Computed values

When a Ga atom (bonded to 4 O; 2.80 Å from the defect) at an O vacancy holding two H (charge +2; as one H on metal and a hydroxyl; the missing O was bonded to 3 Ga; nearest metals Ga at 1.6 Å, Ga at 2.0 Å, Ga at 2.3 Å, Zn at 3.1 Å and Ga at 3.2 Å) in non-crystalline Ga-Zn oxide of metal composition Ga:Zn = 2:1 is calculated with r²SCAN (remark: such values missed their lab check; a learned potential made the glass), the NQCC C_Q for Ga-71 is -9.5 MHz and the EFG asymmetry parameter η is 0.53.